{"formula": "monoclinic Mo2ReS6", "sg": "Cm, monoclinic", "xc": "PBE+D3(BJ)", "remark": "doubtful", "density of states N(E) averaged over approximately EF ± 0.4 eV [states/eV per atom]": 0.417}